DFT results

(001)-oriented polar orthorhombic Hf0.5Zr0.5O2 (space group Pca2_1) between short-circuited (110)-oriented tungsten electrodes, 8 cation planes thick, ordered alloy, bcc W strained to fit the film, single domain, polarization counted from cubic fluorite, with Ga in place of all the outermost cations and 1/2 O removed for each outermost cation at its top interface, polarized toward the top interface, at the interface that the polarization points toward by r²SCAN+rVV10 (remark: not checked against measurements; an interface reacted) → areal density of O(film)–W(electrode) contacts 11.4 per nm², shortest O(film)–W(electrode) distance 2.00 Å, average O(film)–W(electrode) contact distance 2.09 Å, areal density of Ga(film)–W(electrode) contacts 21.5 per nm², shortest Ga(film)–W(electrode) distance 2.51 Å, average Ga(film)–W(electrode) contact distance 2.89 Å